{"compound": "α-cristobalite SiO2(101) with a single-silanol density of 4.9 nm⁻²", "system": "reaction O-Zr(C5H5)(NMe2)(OH)* + H2O → O-Zr(C5H5)(OH)2* + HNMe2 (co-reactant's ligand exchange; following O-H* + ZrCp(NMe2)3 → O-Zr(C5H5)(NMe2)2* + HNMe2 and then O-Zr(C5H5)(NMe2)2* + H2O → O-Zr(C5H5)(NMe2)(OH)* + HNMe2; the grafted Zr is bonded to one O of the surface), 1.63 nm² cell", "method": "HSE06-D3(BJ)//r2SCAN+rVV10", "remark": "not checked against measurements", "E_ads before reaction (negative = bound) [eV]": -0.72, "reaction energy after byproduct desorption, relative to the separated reactants [eV]": -0.51, "ΔE_rxn from separated reactants to products still adsorbed on the surface [eV]": -1.25, "energy cost of releasing the product molecule from the surface into the gas phase [eV]": 0.74}